Calculated properties

When Sr3WO6 (C2/m) (+2% biaxial strain in the (010) plane) is calculated with SevenNet-l3i5 (machine-learned potential), the volume is 16 Å³ per atom. When LiH3N3C3S3Cl (R3m) is calculated with DFT (PBEsol), the static dielectric constant is 17. When Sr2HgSn (Pm-3m) is calculated with DFT (LDA) (remark: doubtful: it includes the strain energy of another functional's geometry), the energy relative to the Fm-3m order is 71.17 meV/atom. When SrMg2P2O8 (P-3) is calculated with DFT (r2SCAN), the volume is 14 Å³ per atom. We ran DFT (r2SCAN) on Nb3Cr2Mo4 (P-3m1) (remark: doubtful) and found that its density of states within about 0.2 eV of the Fermi level is 0.619 states/eV per atom. When In3GaSe3S (Cm) is calculated with HSE06+D3, the theoretical smallest direct gap is 1.472 eV. When Ga3Al3P4As2 (P3m1) is calculated with r²SCAN+rVV10, the hole mass (harmonic mean over directions) is 0.277 m_e. When HfV2C2 (Immm) is calculated with PBEsol+DMFT, the largest lasting moment of a d shell in the paramagnet is 0.066 μB, the largest instantaneous moment of a d shell is 1.747 μB and the mass enhancement of the quasiparticles is 1.158.